## monoclinic gallium oxide, Ca on the Ga site (Ca_Ga), charge 0, spin 1/2, on the Ga site with 6 O at a mean 2.00 Å, about C1 symmetry, nucleus: Ga with 6 O at 1.93 to 2.08 Å, 3.51 Å from the atom with the most spin
r²SCAN on HSE06 geometries results
⁶⁹Ga quadrupole coupling constant: 8.02 MHz
N↑ − N↓ in the atom's Voronoi cell: -0.002 electrons